DFT results

We ran DFT-HSE06 on hexagonal delafossite ScCuO₂ (-1% strain applied along the [0001] axis) and found that its calculated VBM–CBM gap is 3.66 eV. In the lab, unstrained ScCuO2 (phase not stated) shows an optical gap of 3.3 eV.